DFT results

| Compound | System | Method | Remark | Result |
|---|---|---|---|---|
| bond scission in SiHF3* yielding SiHF2* + F* on Si-terminated HfSi(210) (axes chosen so that b < c < a) | - | optB88-vdW//rev-vdW-DF2 | the same calculation in rev-vdW-DF2 missed its lab check | activation energy from the adsorbed reactant 0.19 eV; transition-state energy relative to the gas-phase reactant -0.84 eV |
| H2O2* → OOH* + H* on EtCp-precovered Ir(111) (1.9 EtCp/nm²) | surface cell area 1.61 nm² | RPBE//rev-vdW-DF2 | the reactant is unbound in this method, so this means little | activation energy from the adsorbed reactant 0.47 eV |
| reaction Hf(N(CH3)2)(Cp)* → Hf(Cp)* + N(CH3)2* on Hf/N-terminated HfN(100) | - | rev-vdW-DF2 | this method missed its lab check | activation energy from the adsorbed reactant 1.66 eV |
| reaction Ru(CH3C(O)CHC(CH2)O)(acac)2* → Ru(acac)2* + CH3C(O)CHC(CH2)O* on Al/Ru-terminated RuAl(110) | acac: acetylacetonate | rev-vdW-DF2 | this method missed its lab check; a much lower path may exist; the saddle is mainly another motion than the bond's breaking | activation energy from the adsorbed reactant 1.14 eV |
| dissociation of adsorbed NiCl2 into adsorbed NiCl and Cl on Ni(111) | - | rev-vdW-DF2 | this method missed its lab check | activation energy from the adsorbed reactant 0.32 eV; transition-state energy relative to the gas-phase reactant -2.86 eV |
| dissociation of adsorbed BHCl2 into adsorbed BCl2 and H on Rh(100) | - | rev-vdW-DF2 | this method missed its lab check; the saddle is mainly another motion than the bond's breaking; further bonds break past the saddle | activation energy from the adsorbed reactant 0.00 eV; transition-state energy relative to the gas-phase reactant -1.95 eV |
| the reaction CH3N(CH3)CH2C(CH3)O* → CH3CCH2N(CH3)CH3* + O* on Al-terminated NiAl(100) | - | optB88-vdW//rev-vdW-DF2 | the same calculation in rev-vdW-DF2 missed its lab check | activation energy from the adsorbed reactant 0.69 eV; transition-state energy relative to the gas-phase reactant -2.82 eV |
| the reaction cyclo[C(CH3)CH2CH2CH2CH]* → cyclo[C(CH3)CH2CH2CHCH]* + H* on Si-terminated ZrSi2(021) (axes c < a < b) | - | optB88-vdW//rev-vdW-DF2 | the same calculation in rev-vdW-DF2 missed its lab check | activation energy from the adsorbed reactant 0.98 eV; transition-state energy relative to the gas-phase reactant -0.09 eV |